Calculated properties

According to r²SCAN+U, the (011) surface of MgO10P2V2 [P21/c] (outermost layer O, subsurface a half-occupied layer of Mg and VO) has a mean surface excess energy per unit area of 0.94 J m⁻², a filled surface-state position with respect to the VB maximum of 0.42 eV, an unoccupied surface-state position below the conduction band edge of 0.34 eV and a mean direction-averaged surface stress (tensile positive) of -0.3 N/m.

At the HSE06 level, the (001) surface of beryllium hypophosphite [P41212] (outermost layer H, subsurface P, from the bulk band edges) shows a conduction band minimum below the vacuum level of -0.31 eV.

According to HSE06, the (O_P–H_i) defect complex in cubic gallium phosphide (remark: at or just beyond a band edge in HSE06) has a transition level (0/2-) above Ev of 2.24 eV and a transition level (0/2-) below Ec of 0.00 eV.

At the r²SCAN+rVV10 level, the (101) surface of BrClSn [Pnma] (outermost layer 2 Br, subsurface Sn) shows a Δz of surface Br (positive away from the slab center) of 0.07 Å.